DFT results

PET-OMAD-S (machine-learned potential) run on Al2LiNaSe4 [P4/mmm, #123], with the lattice vectors of NaLiSc2Se4 finished: bulk modulus B = 42 GPa
PBE run on Al5PAs4 [R3m, #160] finished: hole effective mass (harmonic mean over directions) = 0.260 m0
PBE run on Ti4NiCo3 [Im-3m, #229] finished: E_f = -0.4 eV atom⁻¹
MACE-MPA-0 (machine-learned potential) run on Co3La7 [P6_3mc, #186] finished: lowest optical-branch frequency at the BZ center (negative for an imaginary mode) = 12.19 cm^-1
GFN1-xTB (tight binding) run on GeSi4C5 [R3m, #160] finished: electron effective mass = 0.58 m0
PBE run on YAg2Te2F [Cmmm, #65] (remark: doubtful: it includes the strain energy of another functional's geometry) finished: E_f = -1.1 eV atom⁻¹
PBE run on TaWMo2Se8 [Pmm2], +2% biaxial strain in the (010) plane (remark: doubtful) finished: average DOS within approximately ±0.4 eV of the Fermi level = 0.260 states/eV per atom
HSE06@PBE run on Cd3Na2Te4 [P-43m, #215], at 1.5 GPa finished: calculated minimum direct band gap = 1.797 eV
r²SCAN run on yttrium niobate [P2_1, #4] finished: cell length a = 5.196 angstrom, b lattice parameter = 5.193 angstrom, unit-cell edge length c = 5.380 angstrom, density = 5.676 g/cc, lattice angle β of the conventional cell = 97.84 deg, longest O–neighbour distance in the first coordination sphere = 2.405 angstrom; vs experiment: YNbO4 (C2/c): density 5.52 g/cm³
LDA+U run on copper(II) fluoride [Pbca, #61] finished: total magnetic moment per atom = 0.0 Bohr magnetons per atom
PBEsol run on CdPbSeTe [R3m, #160], uniaxial [0001] strain of +1.6%, laterally clamped finished: lowest optical-branch frequency at the BZ center (negative for an imaginary mode) = 51.57 cm^-1
GFN1-xTB (tight binding) run on Sn2Ge3Si3 [Cm, #8], -2% uniaxial strain parallel to [100] finished: mean atomic volume = 25 A^3/atom